| formula | symmetry | case | theory | result |
|---|---|---|---|---|
| ZrSn2GeSi2N8 | Pm | - | MACE-MPA-0 (machine-learned potential) | ΔE$_{f}$ -0.46 eV per atom |
| GdB$_{12}$ (gadolinium dodecaboride) | Fm$\bar{3}$m, no. 225 | (001) facet, 11.2 Å thick film | GGA-PBEsol | density of states N(E) averaged over approximately E$_{F}$ ± 0.2 eV 0.189 states/eV per atom; near-E$_{F}$ spin polarization -10.21 %; largest on-site spin moment 6.755 μ_B |
| Y$_{2}$Sc$_{2}$InN$_{5}$ | I4/mmm, no. 139 | - | PET-MAD-S 1.6 (machine-learned potential) | average volume per atom 13.0 Å³ per atom |
| Ti$_{2}$NbN$_{3}$ | I4/mmm, no. 139 | Bi replacing Nb, on 1 of 5 sublattice sites | vdW-DF-cx | density of states N(E) averaged over approximately E$_{F}$ ± 0.4 eV 0.441 states/eV per atom |